First-principles data

Compound  Functional  Calculated band gap [eV]  lab value
AlN  DFT-HSE06  5.62  band gap 6.02 eV